Calculated properties

Task: estimate the PBEsol result for TiNiSi4 in P4/mmm, #123 (under biaxial strain of +1.6% in the (100) plane).
Answer: electronic DOS in a window of about ±0.2 eV centered on the Fermi energy 0.353 states/eV per atom, free-carrier plasma energy averaged over all directions 4.125 eV, ρ × λ (directional average) 15.53 10⁻¹⁶ Ω m², strain energy 6.332 meV atom⁻¹ and ⟨σ∥⟩ (tension positive) 4.352 GPa

Task: estimate the PBEsol result for YScAl2O6 in R-3, #148.
Answer: volume per atom 11.7 Å³ per atom

Task: estimate the PBEsol result for Ga2Al2PBi3 in P3m1 (remark: without LO-TO splitting).
Answer: ω_max(Γ) 394 cm-1

Task: estimate the PET-OMat-S (machine-learned potential) result for ScAlGa in Cmcm, #63.
Answer: formation energy from the elements -0.49 eV atom⁻¹

Q: What does PBEsol give for Ba2AuAgAs2 in Amm2?
A: The electronic DOS in a window of about ±0.4 eV centered on the Fermi energy is 0.136 states/eV per atom and the ω_max(Γ) of the simulation cell is 185.8 cm-1.

Task: estimate the rSCAN result for K4GaBr5 in I4 (remark: doubtful: it includes the strain energy of another functional's geometry).
Answer: formation energy from the elements -1.75 eV atom⁻¹

Q: What does TASK give for SrGaSb in P3m1, #156 (remark: doubtful)?
A: The effective mass of electrons is 0.21 m0.

Task: estimate the PET-OMat-S+D3(BJ) (machine-learned potential) result for Bi3S3O2 in I4/mmm, #139 (under biaxial strain of +1.6% in the (001) plane).
Answer: strain energy 5.911 meV atom⁻¹ and ⟨σ∥⟩ (tension positive) 2.775 GPa

Task: estimate the PBEsol result for Cd3HgZn2Te6 in Cm (+1% biaxial strain in the (100) plane) (remark: without LO-TO splitting).
Answer: ω_max(Γ) 175 cm-1

Task: estimate the MS2 result for PbCdSnS3 in P3m1, #156 (under biaxial strain of +1.5% in the (0001) plane).
Answer: strain energy 2.977 meV atom⁻¹ and ⟨σ∥⟩ (tension positive) 1.296 GPa

Q: What does PBE0 give for KNaSb2O4 in C2, #5?
A: The theoretical band gap is 3.70 eV.

Q: What does r2SCAN give for Zn2SeTe in P3m1, #156?
A: The volume per atom is 25.6 Å³ per atom.

Task: estimate the PET-OMAD-S (machine-learned potential) result for ScO2 in P-1, #2 (remark: without LO-TO splitting).
Answer: ω_max(Γ) 1034 cm-1

Q: What does PBEsol give for Sc6CoNi3Zn2 in I4mm, #107?
A: The volume per atom is 16.0 Å³ per atom.

Task: estimate the HSE06 result for SrAgSb in P6_3mc, #186 (constrained to the CaAgSb lattice).
Answer: theoretical minimum direct band gap 1.098 eV

Q: What does HSE06 give for CdZn3Se2Te2 in Pm, #6 (under biaxial strain of -2.4% in the (010) plane)?
A: The lowest ω_opt(Γ) (< 0 if imaginary) is 39.70 cm-1.

Task: estimate the rVV10 result for Hf2Sn3S4Se6 in P3m1, #156.
Answer: elastic stiffness coefficient c13 14.74 GPa, elastic stiffness coefficient c33 36.12 GPa, elastic stiffness coefficient c44 8.71 GPa and VRH Poisson's ratio 0.264

Task: estimate the LDA result for TaWAu8 in Cmmm, #65.
Answer: electronic DOS in a window of about ±0.2 eV centered on the Fermi energy 0.448 states/eV per atom

Task: estimate the PBEsol result for ScBi2InO6 in R3, #146.
Answer: static relative permittivity 38.2

Task: estimate the PBEsol result for Ba2Cu2Cd2S5 in C2/m, #12 (-1% [001] uniaxial strain) (remark: doubtful).
Answer: mean clamped-ion dielectric constant 7.370 and static refractive index n(0) averaged over directions 2.715

Q: What does HSE06 give for Cd2Mg2S3Se in Pmm2?
A: The unit-cell edge length a is 4.137 Å, the b is 4.145 Å, the unit-cell parameter c is 11.61 Å, the density ρ is 3.741 g/cm³ and the mean nearest-neighbor separation is 2.497 Å.

Task: estimate the PBEsol result for Ca2N2F in C2/c, #15 (constrained to the Ba2N2F lattice).
Answer: lowest ω_opt(Γ) (< 0 if imaginary) -25.19 cm-1

Task: estimate the r2SCAN result for ilmenite-type ZnGeO3 in R-3, #148 (under biaxial strain of +1.5% in the (11-20) plane).
Answer: lowest ω_opt(Γ) (< 0 if imaginary) 122.0 cm-1, mean clamped-ion dielectric constant 4.037 and static refractive index n(0) averaged over directions 2.009

Task: estimate the HSE06 result for InGa3AsSb3 in P3m1, #156 (constrained to the InGa3PSb3 lattice).
Answer: theoretical band gap 0.00 eV